DFT results

- theta-aluminum(III) oxide, magnesium–nitrogen complex (MgAl–NO), charge +1, spin 1/2, on the O site with 3 Al at a mean 1.83 Å and the Al site with 6 O at a mean 1.93 Å, about C1 symmetry, nucleus: Mg with 5 O at 1.94 to 2.08 Å, part of the defect, 2.75 Å from the atom with the most spin: HSE06 hybrid DFT (remark: the isotropic part lacks core polarization) principal ²⁵Mg hyperfine value (smallest in size) 0.47 MHz, principal ²⁵Mg hyperfine value (middle in size) 0.49 MHz, principal ²⁵Mg hyperfine value (largest in size) -0.52 MHz
- c-boron nitride, magnesium substituting for boron (MgB), charge 0, spin 1/2, about C3v symmetry, nucleus: Mg with 4 N at 1.82 to 1.87 Å, part of the defect, 1.87 Å from the atom with the most spin: HSE06 hybrid DFT (remark: the isotropic part lacks core polarization) principal ²⁵Mg hyperfine value (smallest in size) 2.47 MHz, principal ²⁵Mg hyperfine value (middle in size) 13.3 MHz, principal ²⁵Mg hyperfine value (largest in size) 13.3 MHz